With HSE06, we obtain for tungsten mononitride (space group Pnma) (remark: doubtful: it includes the strain energy of another functional's geometry) an energy relative to the WC-type phase of -135.7 meV per atom.